DFT results

When Pd diffusion by exchange with a vacancy in trimolybdenum silicide (space group Pm-3n, cubic) (Mo-site substitutional–vacancy pair, vacancy also on the Mo site) is calculated with DFT-r2SCAN (remark: not checked against measurements; an upper bound; activation energies built on it missed their lab check), the migration barrier (along [010]) is 3.10 eV, the upper bound on the migration barrier (in all three dimensions) is 3.33 eV and the top of the highest hop in which the guest moves (above the lowest guest-vacancy pair) is 1.79 eV.

We ran r2SCAN+rVV10 on diffusion of the pair of substitutional S and a vacancy on Si sites along the coincidence interface of C54 TiSi2(001) with two sheets of graphene (matched at 1:4 surface cells, rotated by 0.1°, graphene strained by -2.8% and -3.4%, with a the shortest axis and c the longest) (remark: the same calculation in r2SCAN missed its lab check; an idealized interface) and found that its migration barrier (along [110]) is 2.62 eV, its migration barrier (in the plane, perpendicular to [110]) is 2.62 eV, its migration barrier in the easiest direction minus the bulk's is 1.71 eV and its migration barrier in the easiest direction minus the bulk's, plus the segregation energy is -1.32 eV.

When diffusion of the pair of substitutional As and a vacancy on Si sites along the (101) twin boundary in MnP-type NiSi is calculated with DFT-r2SCAN (remark: not checked against measurements), the migration barrier (along [010]) is 1.22 eV, the migration barrier (along [-101]) is 1.44 eV, the migration barrier in the easiest direction minus the bulk's is -0.27 eV and the migration barrier in the easiest direction minus the bulk's, plus the segregation energy is -0.32 eV.

When diffusion of the interstitial C in bulk θ-CuAl2 is calculated with rev-vdW-DF2 (remark: the same calculation in r2SCAN missed its lab check), the migration barrier is 0.80 eV.

When Mn migration by the interstitial mechanism in monoclinic ZrO2 (space group P21/c) (path: the lowest for long-range travel along one line, charge +2) is calculated with DFT-r2SCAN (remark: a change of spin could lower the barrier; not checked against measurements), the migration barrier is 3.15 eV.

We ran RPBE on diffusion of the interstitial O along the coincidence interface of Si-terminated NiSi2(111) with Si-terminated 3C-SiC(111) (9:13 surface unit cells, twist angle 13.9°, in-plane strain in SiC of 2.9% and 2.9%) (remark: the same calculation in r2SCAN missed its lab check; an idealized interface) and found that its migration barrier (along [-101]) is 1.82 eV, its migration barrier (along [1-21]) is 1.82 eV, its migration barrier in the easiest direction minus the bulk's is 0.98 eV and its migration barrier in the easiest direction minus the bulk's, plus the segregation energy is -1.10 eV.

We ran RPBE on diffusion of the W self-interstitial along the coincidence interface of tetragonal WSi2(110) with Ti-terminated TiN(111) (matched at 4:9 surface cells, rotated by 0.2°, TiN strained by 1.2% and 0.4%) (remark: the same calculation in r2SCAN missed its lab check; an idealized interface; may depend on the cell's width; the defect's lowest form includes an antisite, and might come apart; a path might leave an antisite behind) and found that its migration barrier (along [-111]) is 2.80 eV, its migration barrier (in the plane, perpendicular to [-111]) is 2.80 eV, its migration barrier in the easiest direction minus the bulk's is 1.25 eV and its migration barrier in the easiest direction minus the bulk's, plus the segregation energy is -2.37 eV.

We ran DFT-r2SCAN on diffusion of the pair of substitutional Ti and a vacancy on Si sites in bulk C11b MoSi2 (remark: not checked against measurements) and found that its migration barrier is 1.11 eV.

When Be diffusion by exchange with a vacancy in zirconium nitride (space group Fm-3m, cubic) (N-site substitutional–vacancy pair, vacancy also on the N site) is calculated with optB86b-vdW on r2SCAN geometries (remark: not checked against measurements; activation energies built on it missed their lab check), the migration barrier (in all three dimensions) is 3.26 eV and the top of the highest hop in which the guest moves (above the lowest guest-vacancy pair) is 3.26 eV.

When Ca diffusing interstitially in zircon (ZrSiO4) (path: the lowest for long-range travel along one line, charge +2) is calculated with DFT-PBEsol (remark: not checked against measurements), the migration barrier is 0.07 eV, the migration volume (positive if pressure raises the barrier) is -0.5 Å³, the slope of the migration barrier with tensile biaxial strain in the (001) plane is -5 meV/% and the slope of the migration barrier with tensile strain under uniaxial stress along [100] is -2 meV/%.

We ran DFT-PBEsol on diffusion of the interstitial H along the coincidence interface of C54 TiSi2(001) with bcc Ta(110) (matched at 6:15 surface cells, rotated by 10.7°, Ta strained by 1.6% and 0.2%, with a the shortest axis and c the longest) (remark: the same calculation in r2SCAN missed its lab check; an idealized interface) and found that its migration barrier (along [110]) is 0.37 eV, its migration barrier (in the plane, perpendicular to [110]) is 0.37 eV, its migration barrier in the easiest direction minus the bulk's is -0.07 eV and its migration barrier in the easiest direction minus the bulk's, plus the segregation energy is -0.96 eV.

We ran DFT-HSE06 on N diffusing interstitially in theta-alumina (space group C2/m, monoclinic) (path: the lowest for long-range travel along one line, charge -1) (remark: not checked against measurements) and found that its migration barrier is 1.15 eV, its migration volume (positive if pressure raises the barrier) is -1.5 Å³, its slope of the migration barrier with tensile biaxial strain in the (001) plane is 72 meV/% and its slope of the migration barrier with tensile strain under uniaxial stress along [100] is 53 meV/%.

We ran optB86b-vdW on r2SCAN geometries on Mg diffusing interstitially in diniobium nitride (space group P-31m, trigonal) (remark: not checked against measurements) and found that its migration barrier (within the (001) plane) is 1.19 eV, its migration barrier (in all three dimensions) is 1.45 eV and its solution energy at the highest saddle (against bulk Mg) is 7.76 eV.

When V_Y-mediated In_Y diffusion in cubic yttrium oxide (space group Ia-3, cubic) (path: the lowest for long-range travel, charge -3) is calculated with DFT-PBEsol (remark: not checked against measurements), the migration barrier is 2.37 eV.

When La diffusion by exchange with a vacancy in iridium monosilicide (space group Pnma, orthorhombic) (Si-substitutional, in a pair with V_Si, axes chosen so that c > a > b) is calculated with PBEsol on r2SCAN geometries (remark: not checked against measurements; an upper bound; activation energies built on it missed their lab check), the migration barrier (along [010]) is 2.31 eV, the upper bound on the migration barrier (within the (001) plane) is 3.20 eV and the upper bound on the migration barrier (in all three dimensions) is 3.44 eV.

We ran DFT-r2SCAN on diffusion of the interstitial C along the coincidence interface of Si-terminated NiSi2(111) with Ta-terminated WC-type TaN(0001) (matched at 7:12 surface cells, rotated by 10.9°, TaN strained by -1% and -1%) (remark: this method missed its lab check; an idealized interface) and found that its migration barrier (along [-101]) is 1.44 eV, its migration barrier (along [1-21]) is 1.44 eV, its migration barrier in the easiest direction minus the bulk's is 0.87 eV and its migration barrier in the easiest direction minus the bulk's, plus the segregation energy is -1.85 eV.